Calculated properties

crystal  symmetry  case  theory  substitution energy [eV]
L12 Pt3In  Pm-3m  W substituting for In, 1 in 8  DFT (r2SCAN)  -0.14